{"formula": "cubic aluminium", "sg": "Fm-3m", "case": "(111)[11-2] shear loading, all other σ_ij = 0", "xc": "r2SCAN", "remark": "past the first instability in r2SCAN", "d_min(Al–Al) at peak stress (neighbor pairs of the unstrained lattice) [Å]": 2.78, "longest Al–Al bond length at peak stress (bonds as defined in the unstrained crystal) [Å]": 3.13}
{"formula": "B2 RhAl", "sg": "Pm-3m", "xc": "rev-vdW-DF2", "shortest Al-Al interatomic distance [Å]": 2.990, "closest Al-Rh contact [Å]": 2.589, "shortest Rh-Rh interatomic distance [Å]": 2.990}